DFT results

We ran r²SCAN+U on Nd4V5Si4O22 (space group P-1) and found that its elastic stiffness constant C45 is -1.6 GPa, its elastic stiffness constant C46 is -2.3 GPa and its elastic stiffness constant C56 is 1.0 GPa.

We ran r²SCAN+rVV10 on K4YNp3S8 (space group R-3m) and found that its E_f is -2.01 eV per atom.